Q: What does optB88-vdW//rev-vdW-DF2 give for the reaction Ru(C2H5)Cp(CO)2* → Ru(cyclo[CCHCHCHCH])(C2H5)(CO)2* + H* on Ru(10-15) precovered with 8.9 CO per nm² (1.69 nm² surface supercell) (remark: the same calculation in rev-vdW-DF2 missed its lab check on clean surfaces' barriers; the barrier may be far too high, as the path may not begin at the reactant's lowest pose; it binds differently on the clean surface)?
A: The transition-state energy relative to that on the clean surface, both referenced to the gas phase is 1.96 eV.

Task: estimate the RPBE//rev-vdW-DF2 result for the reaction Cu(hfac)(cod)* → Cu(CF3C(O)CC(CF3)O)(cod)* + H* on Al-terminated θ-CuAl2(001) precovered with 3.8 C2H5 per nm² (1.83 nm² cell, cod: 1,5-cyclooctadiene, hfac: hexafluoroacetylacetonate) (remark: the surface itself rearranges; the layer rearranges into a higher form than its reference, and a lower one may exist; it binds differently on the clean surface).
Answer: transition-state energy relative to that on the clean surface, both referenced to the gas phase 2.65 eV